Computed values

compound & space group & system & method & remark & result \\
\hline
W$_{2}$CoPt$_{2}$Si$_{4}$ & P3m1, trigonal & - & HSE & - & density of states within about 0.2 eV of the Fermi level 0.363 states/eV per atom \\
CO2 & Pbcn & - & r²SCAN+D4 & - & mean electron mass 0.72 m_e \\
BaGeBi2 & Cmcm & - & v2-sregTM & doubtful & density of states within about 0.2 eV of the Fermi level 0.390 states/eV per atom \\
TaNiAgAl & F$\bar{4}$3m, cubic & - & WC & - & computed band gap 0.00 eV \\
MgGaF$_{5}$ & P$\bar{1}$, triclinic & - & HSE & - & computed smallest direct gap 7.073 eV \\
La2Rh3Cd & R-3m & - & PET-MAD-S 1.6 (machine-learned potential) & - & energy of formation -0.63 eV/atom \\
C$_{4}$H$_{10}$Cl$_{2}$N$_{10}$Zn & C2/c, monoclinic & at 8 GPa & HISS & - & computed smallest direct gap 6.370 eV \\
Sc$_{4}$FeAl$_{3}$ & P4/mmm, tetragonal & - & r²SCAN & - & density of states within about 0.2 eV of the Fermi level 0.321 states/eV per atom \\